Simulation summary

Task: estimate the ωB97X-D3(BJ) result for gaseous CrO2Et2⁺ (doublet, rearranged, cation of: diethyldioxochromium).
Answer: Hirshfeld charge on the Cr atom 0.84 e, Hirshfeld charge on each O atom -0.23 e, Hirshfeld spin population on the Cr atom 1.06 and Hirshfeld spin population on each O atom -0.06

Task: estimate the ωB97X-D3(BJ) result for gaseous Cr(CO)4(SMe2)⁻ (doublet, anion of: tetracarbonyl(dimethyl sulfide)chromium).
Answer: Hirshfeld charge on the Cr atom 0.09 e, least positive Hirshfeld charge on one carbonyl ligand -0.33 e, most positive Hirshfeld charge on one carbonyl ligand -0.28 e, Hirshfeld charge on the dimethyl sulfide ligand 0.11 e, Hirshfeld spin population on the Cr atom 0.45 and lowest Hirshfeld spin population on one carbonyl ligand -0.01